Simulation summary

Crystal, Space group, Theory, Result
Ba₂Ni, No. 136, r²SCAN, plasma frequency ω_p 2.01 eV; root-mean-square Fermi velocity 4.10 ×10⁵ m/s; ρ·λ 51.1 ×10⁻¹⁶ Ω m²; smallest principal plasma frequency 1.94 eV; largest principal value of ω_p 2.05 eV; product of bulk resistivity and mean free path (ρ_0λ) along the optimal axis 49.1 ×10⁻¹⁶ Ω m²
RuZn₁₅, No. 187, r²SCAN, plasma frequency ω_p 5.15 eV; root-mean-square Fermi velocity 7.04 ×10⁵ m/s; ρ·λ 14.4 ×10⁻¹⁶ Ω m²
Ba₃Sr, No. 123, r²SCAN, plasma frequency ω_p 1.87 eV; root-mean-square Fermi velocity 3.60 ×10⁵ m/s; ρ·λ 53.9 ×10⁻¹⁶ Ω m²; smallest principal plasma frequency 1.72 eV; largest principal value of ω_p 2.15 eV; product of bulk resistivity and mean free path (ρ_0λ) along the optimal axis 42.2 ×10⁻¹⁶ Ω m²
Ta₆Rh₅Pt, No. 71, r²SCAN, plasma frequency ω_p 6.49 eV; root-mean-square Fermi velocity 6.06 ×10⁵ m/s; ρ·λ 7.51 ×10⁻¹⁶ Ω m²; smallest principal plasma frequency 6.33 eV; largest principal value of ω_p 6.73 eV; product of bulk resistivity and mean free path (ρ_0λ) along the optimal axis 7.03 ×10⁻¹⁶ Ω m²